AlRu (Pm-3m, cubic), Sn randomly substituted for Al, 6.1 defects per 100 lattice sites, i.e. 12% of the Al sublattice by PBEsol → closest Sn···Sn contact 3.04 Å, smallest separation between any tin atom and its nearest aluminum neighbour 2.98 Å, smallest separation between any tin atom and its nearest ruthenium neighbour 2.60 Å, closest Al···Al contact 2.90 Å, smallest separation between any aluminum atom and its nearest ruthenium neighbour 2.53 Å, closest Ru···Ru contact 2.92 Å